At the BEEF-vdW level, a neutral missing Mg atom (site 1 of 2) in Mg3Ga in No. 166 (32-atom cell) shows a density of states within about 0.4 eV of the Fermi level of 0.380 states/eV per atom.

At the DFT-r2SCAN level, a neutral Ge vacancy in MgNi9Ge2 in P4/mmm (48-atom cell) shows a density of states within about 0.4 eV of the Fermi level of 0.669 states/eV per atom, a spin polarisation near the Fermi level of -47.05 %, a net spin moment of the cell of 11.64 μB and a largest spin moment on one atom of 0.529 μB.

According to DFT-PBEsol, Te substituting for Sb in famatinite Cu3SbS4 in I-42m (1 in 4) has a density of states within about 0.4 eV of the Fermi level of 0.367 states/eV per atom.

According to r2SCAN+SOC, Ga on the Zn site (next to 4 Ta and 8 Zn) in TaZn3 in No. 123 (1 in 24) has a density of states within about 0.4 eV of the Fermi level of 0.259 states/eV per atom.

At the DFT-PBEsol level, a neutral Pt antisite on the Sc site (site 2 of 2) in Sc3HfPt12 in No. 123 (32-atom cell) shows a density of states within about 0.4 eV of the Fermi level of 0.687 states/eV per atom.

According to DFT-HSE06, Co substituting for Pt in NbPtSi in Pnma (1 in 8) has a density of states within about 0.4 eV of the Fermi level of 0.397 states/eV per atom.

At the DFT-r2SCAN level, Zn on the Ga site in Nb5GaSb2 in No. 15 (1 in 4) shows a density of states within about 0.4 eV of the Fermi level of 0.538 states/eV per atom.

According to HISS, Si on the Al site (site 2 of 2) in NbPt12Al3 in No. 123 (1 in 6) has a density of states within about 0.4 eV of the Fermi level of 0.309 states/eV per atom.

At the DFT-PBEsol level, Fe substituting for V in D022 VAl3 in I4/mmm (1 in 9) shows a density of states within about 0.4 eV of the Fermi level of 0.336 states/eV per atom, a spin polarisation near the Fermi level of -4.33 %, a net spin moment of the cell of 1.906 μB and a largest spin moment on one atom of 1.675 μB.

According to DFT-HSE06, Sn on the Au site in purple gold (AuAl2) (1 in 16) (remark: doubtful) has a density of states within about 0.4 eV of the Fermi level of 0.257 states/eV per atom.

According to optPBE-vdW, La4P3F in No. 65 has a density of states within about 0.4 eV of the Fermi level of 0.448 states/eV per atom.

At the TM level, Li substituting for Mg in Mg3Ir2CuIn3 in P-62m (1 in 9) shows a density of states within about 0.4 eV of the Fermi level of 0.397 states/eV per atom.